First-principles data

Compound, Symmetry, Method, Result
ZnCd4MgSe6, P3m1, r²SCAN, ΔE_f -0.88 eV per atom
ScSb3Se6, R3m, r2SCAN+D3(BJ), average electron effective mass 0.23 m0